First-principles data

With PBEsol on rescaled r2SCAN geometries, we obtain for a free-standing 1.32 nm thick (100) film of TaN [Fm-3m] (6 atomic layers) a density of states at the Fermi level of 0.352 states/(eV atom).